{"formula": "Cu3AsS4", "sg": "P-43m", "case": "Li substituting for As, 1 in 8", "xc": "r2SCAN+SOC", "DOS within ~0.4 eV of EF [states/eV per atom]": 0.440}
{"formula": "h-ferrosoferric oxide", "sg": "Cmcm", "xc": "r2SCAN", "remark": "not the ground state", "DOS within ~0.4 eV of EF [states/eV per atom]": 0.307, "spin polarization ratio near the Fermi energy [%]": -96.01, "maximum local spin moment [μ_B]": 3.948, "lab value": "Fe3O4 (Fd-3m): ordered moment = 3.7 μB (powder, for Fe, 298 K, B (octahedral) site, room temperature uncertain)"}
{"formula": "Au3Cu7Ga4", "sg": "P-1", "case": "neutral missing gallium atom (V(Ga)) (next to 4 Au and 6 Cu), 28-atom cell", "xc": "r2SCAN+rVV10", "DOS within ~0.4 eV of EF [states/eV per atom]": 0.300}
{"formula": "Rh4NiSi2", "sg": "R-3m", "case": "neutral missing rhodium atom (V(Rh)) (5-fold site), 28-atom cell", "xc": "r2SCAN", "DOS within ~0.4 eV of EF [states/eV per atom]": 0.718}
{"formula": "YRuSi", "sg": "P4/nmm", "xc": "HSE06", "DOS within ~0.4 eV of EF [states/eV per atom]": 0.478}
{"formula": "Al5N4P", "sg": "I-4m2", "case": "neutral nitrogen self-interstitial (N(i)), 50-atom cell", "xc": "HSE06", "DOS within ~0.4 eV of EF [states/eV per atom]": 0.054}
{"formula": "La3Pt2CuIn3", "sg": "P-62m", "xc": "r2SCAN+rVV10+SOC", "DOS within ~0.4 eV of EF [states/eV per atom]": 0.548}
{"formula": "Sr3Pd7Si2", "sg": "C2/m", "case": "neutral missing palladium atom (V(Pd)) (6-fold site), 36-atom cell", "xc": "PBEsol", "DOS within ~0.4 eV of EF [states/eV per atom]": 0.430}
{"formula": "B2 CoGa", "case": "cadmium dopant on a gallium site (Cd(Ga)), 1 in 16", "xc": "PBEsol", "DOS within ~0.4 eV of EF [states/eV per atom]": 0.591}
{"formula": "Ti2MoCo", "sg": "Fm-3m", "case": "V substituting for Ti, 1 in 16", "xc": "HSE06", "DOS within ~0.4 eV of EF [states/eV per atom]": 0.455}
{"formula": "Rh5Co7", "sg": "P3m1", "case": "iridium dopant on a cobalt site (Ir(Co)) (site 1 of 7), 4.76% Ir", "xc": "HSE06", "remark": "doubtful: the cell isn't fully relaxed", "DOS within ~0.4 eV of EF [states/eV per atom]": 0.475, "spin polarization ratio near the Fermi energy [%]": -9.62, "total spin magnetic moment of the cell [μ_B]": 52.11, "maximum local spin moment [μ_B]": 2.378}
{"formula": "Ti6CoS2", "sg": "P31m", "case": "neutral cobalt-on-titanium antisite (Co(Ti)) (11-fold site), 27-atom cell", "xc": "PBEsol", "DOS within ~0.4 eV of EF [states/eV per atom]": 0.809}
{"formula": "Sc4NiCu3", "sg": "P4/mmm", "xc": "PBEsol", "DOS within ~0.4 eV of EF [states/eV per atom]": 0.783}
{"formula": "Al4N2PAs", "sg": "R3m", "case": "mercury dopant on an aluminum site (Hg(Al)) (site 4 of 4), 1 in 16", "xc": "revTPSS", "DOS within ~0.4 eV of EF [states/eV per atom]": 0.099}
{"formula": "Nb2MoCu", "sg": "P4/mmm", "case": "neutral molybdenum-on-niobium antisite (Mo(Nb)), 32-atom cell", "xc": "r2SCAN", "DOS within ~0.4 eV of EF [states/eV per atom]": 0.726}
{"formula": "Co3Ni3Si4", "sg": "Pmm2", "xc": "PBEsol", "DOS within ~0.4 eV of EF [states/eV per atom]": 0.733, "spin polarization ratio near the Fermi energy [%]": -17.76, "maximum local spin moment [μ_B]": 0.626}
{"formula": "Sr2PtNSb", "sg": "P4/mmm", "case": "neutral missing nitrogen atom (V(N)), 30-atom cell", "xc": "r2SCAN+SOC", "DOS within ~0.4 eV of EF [states/eV per atom]": 0.349}
{"formula": "SnTe2", "sg": "Pa-3", "case": "I substituting for Te, 1 in 16", "xc": "PBEsol", "remark": "doubtful: the average over energy may be far from the value at the Fermi level itself, and can even change the other way", "DOS within ~0.4 eV of EF [states/eV per atom]": 0.296}
{"formula": "A15 Nb3Au", "case": "scandium dopant on a niobium site (Sc(Nb)), 1 in 24", "xc": "GAM", "DOS within ~0.4 eV of EF [states/eV per atom]": 1.191}
{"formula": "Ba2Au3Sn4Ge", "sg": "P-4m2", "case": "neutral Au vacancy (5-fold site), 30-atom cell", "xc": "r2SCAN+rVV10+SOC", "DOS within ~0.4 eV of EF [states/eV per atom]": 0.385}
{"formula": "corundum-type dititanium trioxide", "sg": "R-3c", "case": "chromium dopant on a titanium site (Cr(Ti)), 25% Cr", "xc": "r2SCAN+rVV10", "remark": "doubtful: the cells may be in different spin or electronic states, so their differences needn't come from the stated change", "DOS within ~0.4 eV of EF [states/eV per atom]": 0.485}
{"formula": "NbNiGe", "sg": "I4/mmm", "xc": "HSE03", "DOS within ~0.4 eV of EF [states/eV per atom]": 0.518}
{"formula": "MnFePd3Ni3", "sg": "P4mm", "xc": "LAK", "DOS within ~0.4 eV of EF [states/eV per atom]": 0.482, "spin polarization ratio near the Fermi energy [%]": -44.44, "maximum local spin moment [μ_B]": 3.881}
{"formula": "Ba7Ca", "sg": "Fm-3m", "xc": "rev-vdW-DF2", "DOS within ~0.4 eV of EF [states/eV per atom]": 1.563}
{"formula": "MoReSn2S8", "sg": "P1", "case": "indium dopant on a tin site (In(Sn)) (site 1 of 2), 1 in 6", "xc": "HSE06", "DOS within ~0.4 eV of EF [states/eV per atom]": 0.229}
{"formula": "MoSi2-type Au2Al", "case": "iron dopant on an aluminum site (Fe(Al)), 1 in 9", "xc": "HSE06", "DOS within ~0.4 eV of EF [states/eV per atom]": 0.213, "spin polarization ratio near the Fermi energy [%]": -1.95, "total spin magnetic moment of the cell [μ_B]": 3.819, "maximum local spin moment [μ_B]": 3.564}
{"formula": "BaScAs", "sg": "P4/nmm", "xc": "r2SCAN+SOC", "DOS within ~0.4 eV of EF [states/eV per atom]": 0.890}
{"formula": "TiCr2", "sg": "Fd-3m", "xc": "LDA", "DOS within ~0.4 eV of EF [states/eV per atom]": 0.683}
{"formula": "Sc2Cr2CSi2", "sg": "C2/m", "case": "neutral chromium-on-scandium antisite (Cr(Sc)), 28-atom cell", "xc": "r2SCAN", "remark": "doubtful", "DOS within ~0.4 eV of EF [states/eV per atom]": 0.461, "spin polarization ratio near the Fermi energy [%]": 11.17, "total spin magnetic moment of the cell [μ_B]": 3.275, "maximum local spin moment [μ_B]": 3.040}
{"formula": "Zr2NiAsP", "sg": "P6_3/mmc", "xc": "r2SCAN+rVV10", "DOS within ~0.4 eV of EF [states/eV per atom]": 0.258}
{"formula": "hcp aluminium", "sg": "P6_3/mmc", "xc": "r2SCAN-L", "DOS within ~0.4 eV of EF [states/eV per atom]": 0.400}
{"formula": "MgLa2Pd2", "sg": "P4/mbm", "case": "neutral Mg vacancy, 30-atom cell", "xc": "PBEsol", "DOS within ~0.4 eV of EF [states/eV per atom]": 0.703}